DFT results

When the Zn interstitial (Zn_i) in alpha-niobium(IV) oxide is calculated with r²SCAN, the insertion voltage for a single Zn atom is -1.27 V, the effective volume of one added zinc atom is 8.5 Å3 and the ΔM_tot of the cell on adding one Zn atom is 0.00 μ_B.

We ran HSE on monoclinic Na2SnSe3 in P2_1/c, #14 and found that its computed Eg (direct) is 2.33 eV, its computed band gap in the presence of spin-orbit coupling is 2.27 eV, its density is 3.83 g cm⁻³ and its energy relative to competing phases is -5 meV per atom. Measurements on Na2SnSe3 (orthorhombic) find a density of 3.86 g/cm³ (single crystal, calculated from X-ray cell).